crystal & symmetry & system & functional & largest orbital moment on one atom, in size [μB] \\
\hline
monoclinic SrV$_2$O$_5$ & P2$_1$/m, no. 11 & neutral vanadium-site vacancy (v$_\text{V}$), 32-atom cell & PBEsol+SOC & 0.016 \\